DFT results

hexagonal aluminium phosphide (AlP) (space group P6̄m2)
functional: RPA@r²SCAN
energy relative to the zinc blende structure: 627.7 meV/atom

rhombohedral SbP₃ (space group R3)
functional: DFT-HSE06
theoretical band gap: 1.38 eV

hexagonal RbY₂TlSe₄ (space group P6̄m2)
functional: PET-OMat-S (machine-learned potential)
energy of formation: -1.58 eV per atom

tetragonal ordered PbS₀.₈Se₀.₂ (space group I4/mmm)
functional: DFT-HSE06
energy of formation: -0.57 eV per atom

BaTiF6 (space group R-3m), -1.2% uniaxial strain along [11-20]
functional: DFT-PBEsol
volume: 14.1 Å³ per atom

Hg2Zn3Se4Te (space group R3m), -1% biaxial strain in the (0001) plane
functional: DFT-PBEsol
lowest optical phonon at the zone centre (negative if imaginary): 18.71 cm⁻¹

Kr (space group P63/mmc)
functional: DFT (LDA)
remark: without LO-TO splitting
top optical phonon: 68 cm⁻¹

Cd2PbSTe2 (space group P3m1)
functional: DFT-PBEsol
volume: 33.7 Å³ per atom

trigonal CaMg₂AsP (space group P3̄m1), 2/2 SL
functional: DFT-PBEsol
energy of formation: -0.95 eV per atom

SnS2 (space group R-3m), -0.8% biaxial strain in the (0001) plane
functional: r²SCAN+D3(BJ)
energy relative to the unstrained cell: 1.521 meV/atom
mean in-plane stress, positive in tension: -1.345 GPa

Ba5SrS2Se4 (space group C2/m)
functional: DFT-HSE06
energy of formation: -2.29 eV per atom

Ga2C (space group P-3m1), on the lattice of Al2C
functional: r²SCAN-L
density of states within about 0.2 eV of the Fermi level: 0.257 states/eV per atom
mean Fermi velocity: 6.783 10⁵ m/s

rhombohedral C₃Si₁₁ (space group R3m)
functional: WC
remark: doubtful: it includes the strain energy of another functional's geometry
energy of formation: 0.28 eV per atom

rhombohedral NaNdSe₂ (space group R3̄m)
functional: PET-OMat-S (machine-learned potential)
volume: 27.9 Å³ per atom

tetragonal Ta₂W₂Nb (space group I4mm)
functional: DFT-HSE06
bulk modulus: 238 GPa

monoclinic lanthanum ditelluride (LaTe₂) (space group C2/m)
functional: DFT-HSE06
remark: doubtful: it includes the strain energy of another functional's geometry
energy of formation: -1.50 eV per atom

MnP-type NiSi (space group Pnma)
functional: SevenNet-l3i5 (machine-learned potential)
lowest optical phonon at the zone centre (negative if imaginary): 124.2 cm⁻¹

monoclinic CoBiS₄ (space group C2/m)
functional: r²SCAN+rVV10
theoretical band gap: 0.00 eV

tetragonal AgBS₂ (space group I4̄2d)
functional: DFT-PBEsol
volume: 15.7 Å³ per atom

monoclinic Tl₂Cu₆Se₃S (space group Cm)
functional: r²SCAN+SOC
remark: doubtful: it includes the strain energy of another functional's geometry
energy of formation: -0.23 eV per atom

tetragonal CaNi₂P₄ (space group I4/mmm)
functional: SevenNet-0 (machine-learned potential)
elastic constant C44: 13.81 GPa
Poisson's ratio (Hill average): 0.427
longitudinal speed of sound in a polycrystal: 5.716 km/s
transverse speed of sound in a polycrystal: 2.034 km/s
elastic Debye temperature: 268.9 K

hexagonal NaLuO₂ (space group P6₃/mmc), under uniaxial strain of -2% in the [11̄00] direction
functional: DFT-PBEsol
volume: 13.0 Å³ per atom

cubic K₂CaZnF₆ (space group Fm3̄m)
functional: DFT-HSE06
remark: doubtful
hole mass (harmonic mean over directions): 1.800 m_e

tetragonal Mo₂SiP (space group P4mm)
functional: DFT-r2SCAN
density: 7.548 g/cm³
mean distance to the nearest neighbour: 2.504 Å
lattice constant a: 3.161 Å
lattice constant c: 5.526 Å
mean distance from the Mo site to its 14 nearest neighbours: 2.836 Å

tetragonal lithium gallium sulfide (LiGaS₂) (space group I4̄2d)
functional: rev-vdW-DF2
elastic constant C13: 39.77 GPa
elastic constant C33: 63.91 GPa
elastic constant C44: 33.74 GPa
Poisson's ratio (Hill average): 0.294
longitudinal speed of sound in a polycrystal: 5.052 km/s
transverse speed of sound in a polycrystal: 2.728 km/s

tetragonal iron dioxide (FeO₂) (space group P4₂nm)
functional: PBE0
largest spin moment on one atom: 1.872 μB

tetragonal Ba₂Zn (space group I4/mmm)
functional: DFT-PBEsol
volume: 40.2 Å³ per atom

TiSnSe4 (space group C2/m), +2.4% biaxial strain in the (100) plane, other dimensions held
functional: r²SCAN+D3(BJ)
density of states within about 0.2 eV of the Fermi level: 0.257 states/eV per atom
energy relative to the unstrained cell: 10.43 meV/atom
mean in-plane stress, positive in tension: 2.799 GPa

trigonal Hf₄ZrS₉Te (space group P3m1), under uniaxial strain of +1.5% in the [112̄0] direction
functional: r²SCAN+D3(BJ)
lowest optical phonon at the zone centre (negative if imaginary): 12.35 cm⁻¹

CuHg2TlTe4 (space group Cm)
functional: DFT-PBEsol
bulk modulus: 42 GPa

Be4CdZn3Se8 (space group P3m1)
functional: DFT-r2SCAN
volume: 20.6 Å³ per atom

monoclinic Mg₂CdZnSeS₃ (space group Pm)
functional: DFT-PBEsol
volume: 23.0 Å³ per atom